{"compound": "bare Cu(111)", "system": "tricarbonyl(trimethylenemethane)ruthenium adsorbed on a full inhibitor layer of butyl(dimethylamino)dimethylsilane (bound by SiMe2(nBu)(NMe2) → SiC8H20N* + ½ H2; 1.3 per nm²), 1.48 nm² cell", "method": "r2SCAN+rVV10", "remark": "not checked against measurements", "adsorption energy for molecular (undissociated) adsorption, negative if favourable [eV]": -0.72}
{"compound": "amorphous HfO2 with 6.7 OH per 100 Å² of surface", "system": "H2O adsorbed on a full inhibitor layer of benzotriazole (bound by benzotriazole + OH* → C6H4N3* + H2O; 4.2 per nm²), 1.19 nm² cell", "method": "optB88-vdW//r2SCAN+rVV10", "remark": "r2SCAN+rVV10 missed its lab check on layers' densities and losses; one patch of a glass that a learned potential made", "adsorption energy for molecular (undissociated) adsorption, negative if favourable [eV]": -0.99}
{"compound": "amorphous SiO2 with 4.1 OH per 100 Å² of surface", "system": "TiI4 adsorbed on a full inhibitor layer of (dimethylamino)trimethylsilane (bound by SiMe3(NMe2) + H* → SiC3H9* + C2H7N; 2.8 per nm²), 1.45 nm² cell", "method": "ωB97M-V//r2SCAN+rVV10", "remark": "not checked against measurements; one patch of a glass that a learned potential made; the slab has a lower form", "adsorption energy for molecular (undissociated) adsorption, negative if favourable [eV]": -0.56}
{"compound": "Ru (0001), bare", "system": "RuO4 adsorbed on a full inhibitor layer of butanoic acid (bound by nPrCOOH → C4H7O2* + ½ H2; 6.3 per nm²), less one molecule per cell,, 1.57 nm² cell", "method": "rev-vdW-DF2//r2SCAN+rVV10", "remark": "not checked against measurements; it binds more strongly between the inhibitors; the adsorbed precursor is ionized, so this holds only at about one per cell", "adsorption energy for molecular (undissociated) adsorption, negative if favourable [eV]": -0.80}
{"compound": "clean (100) surface of TiN", "system": "tricarbonyl(trimethylenemethane)ruthenium adsorbed on a full inhibitor layer of butanoic acid (bound by nPrCOOH → C4H7O2* + ½ H2; 5.6 per nm²), 1.78 nm² cell", "method": "rev-vdW-DF2//r2SCAN+rVV10", "remark": "not checked against measurements; its electronic state is in doubt", "adsorption energy for molecular (undissociated) adsorption, negative if favourable [eV]": -0.37}
{"compound": "bare W(110)", "system": "MoOF4 adsorbed on a full inhibitor layer of butanethiol (bound by BuSH → C4H9S* + ½ H2; 6.1 per nm²), 1.48 nm² cell", "method": "r2SCAN+rVV10", "remark": "not checked against measurements; the adsorbed precursor is ionized, so this holds only at about one per cell", "adsorption energy for molecular (undissociated) adsorption, negative if favourable [eV]": -1.28}
{"compound": "distorted cubic TaN(100), bare", "system": "MoCl5 adsorbed on a full inhibitor layer of (dimethylamino)trimethylsilane (bound by SiMe3(NMe2) → SiC5H14N* + ½ H2; 1.9 per nm²), 1.54 nm² cell", "method": "optB88-vdW//r2SCAN+rVV10", "remark": "not checked against measurements; its electronic state is in doubt; the ideal slab's distortion is peculiar to this cell", "adsorption energy for molecular (undissociated) adsorption, negative if favourable [eV]": -6.01}
{"compound": "amorphous Al2O3 with 7.2 OH per 100 Å² of surface", "system": "H2 adsorbed on a full inhibitor layer of butyl(dimethylamino)dimethylsilane (bound by SiMe2(nBu)(NMe2) + H* → SiC6H15* + C2H7N; 2.7 per nm²), 1.11 nm² cell", "method": "rev-vdW-DF2//r2SCAN+rVV10", "remark": "r2SCAN+rVV10 missed its lab check on layers' densities and losses; one patch of a glass that a learned potential made; the slab has a lower form", "adsorption energy for molecular (undissociated) adsorption, negative if favourable [eV]": -0.05}
{"compound": "Mo(110), with half a layer of O in threefold hollows (2×1)", "system": "HfCl4 adsorbed on a full inhibitor layer of (dimethylamino)trimethylsilane (bound by SiMe3(NMe2) → SiC3H9* + C2H6N*; 1.1 per nm²), 1.82 nm² cell", "method": "optB88-vdW//r2SCAN+rVV10", "remark": "not checked against measurements", "adsorption energy for molecular (undissociated) adsorption, negative if favourable [eV]": -1.28}
{"compound": "Si-H/NH-terminated β-Si3N4(0001) (6.0 and 6.0 nm⁻², respectively)", "system": "(cyclopentadienyl)tris(dimethylamido)hafnium adsorbed, 1.50 nm² cell", "method": "ωB97M-V//r2SCAN+rVV10", "remark": "not checked against measurements", "adsorption energy for molecular (undissociated) adsorption, negative if favourable [eV]": -0.91}
{"compound": "bare Pt(111)", "system": "MoO2Cl2 adsorbed on a full inhibitor layer of acetic acid (bound by AcOH → C2H3O2* + ½ H2; 7.2 per nm²), 1.67 nm² cell", "method": "rev-vdW-DF2//r2SCAN+rVV10", "remark": "not checked against measurements", "adsorption energy for molecular (undissociated) adsorption, negative if favourable [eV]": -0.51}
{"compound": "amorphous InGaZnO4 with 6.9 OH per 100 Å² of surface", "system": "MoF6 adsorbed, 1.16 nm² cell", "method": "HSE06-D3(BJ)//r2SCAN+rVV10", "remark": "not checked against measurements; a lower, reacted state exists; includes a rearrangement of the surface; one patch of a glass that a learned potential made; the slab has a lower form", "adsorption energy for molecular (undissociated) adsorption, negative if favourable [eV]": -2.18}
{"compound": "amorphous WO3, OH coverage 4.1 nm⁻² (native WOx model)", "system": "HfCl4 adsorbed on a full inhibitor layer of trimethoxy(propyl)silane (bound by Si(nPr)(OMe)3 + H* → SiC5H13O2* + CH4O; 2.0 per nm²), less one molecule per cell,, 1.46 nm² cell", "method": "ωB97M-V//r2SCAN+rVV10", "remark": "not checked against measurements; one patch of a glass that a learned potential made", "adsorption energy for molecular (undissociated) adsorption, negative if favourable [eV]": -1.73}
{"compound": "bare C54-TiSi2(001)", "system": "MoO2Cl2 adsorbed on a full inhibitor layer of bis(dimethylamino)dimethylsilane (bound by SiMe2(NMe2)2 → SiC4H12N* + C2H6N*; 1.3 per nm²), 1.57 nm² cell", "method": "rev-vdW-DF2//r2SCAN+rVV10", "remark": "not checked against measurements; includes a rearrangement of the surface; the slab has a lower form", "adsorption energy for molecular (undissociated) adsorption, negative if favourable [eV]": -4.49}
{"compound": "amorphous MoO3 with 4.1 OH per nm² (a model of molybdenum's native oxide), carrying the product of O-H* + Ru(tmm)(CO)3 → O-Ru(CO)3(tmm·H)*", "system": "H2 adsorbed, 1.46 nm² cell", "method": "HSE06-D3(BJ)//r2SCAN+rVV10", "remark": "not checked against measurements; one patch of a glass that a learned potential made", "adsorption energy for molecular (undissociated) adsorption, negative if favourable [eV]": -0.23}